Crystal & Symmetry & System & Theory & Remark & Result \\
\hline
monoclinic HfO2 & P21/c & Mg on Hf's site next to Si on Hf's site, charge -1, spin 1/2, about C1 symmetry, nucleus: O with 1 O at 2.08 Å and 3 Hf at 2.09 to 2.15 Å, 2.08 Å from the atom with the most spin & HSE06 & this charge is never the stable one & ¹⁷O Fermi contact term -79.8 MHz; ¹⁷O dipolar hyperfine coupling T (A∥ = a$_{iso}$ + 2T) -73.2 MHz; quadrupolar coupling constant χ of oxygen-17 -5.72 MHz; asymmetry parameter η 0.23; local spin population from Voronoi analysis 0.439 electrons; s contribution to the site's PAW-sphere spin magnetisation 0.013 electrons \\
OH-terminated amorphous SiO$_2$ (4.1 OH nm⁻²) & - & band of the wag of CH2 bonded to C and N (mixed with the umbrella of CH3 bonded to C; twist of CH2 bonded to C and N; one mode per cell) at the reacting site after the step O-H* + (O)2Hf(NEtMe)2* → (O)3Hf(NEtMe)* + HNEtMe (earlier: Hf(NEtMe)4 binds at O-H and loses NEtMe as HNEtMe, then the grafted group loses NEtMe as HNEtMe to another O-H), cell covering 1.5 square nanometres & r²SCAN+rVV10 & such values missed their lab check in r2SCAN+rVV10; one small patch, and a learned potential made the glass; the product may have lower forms & ν̃_harm 1377 cm⁻¹ \\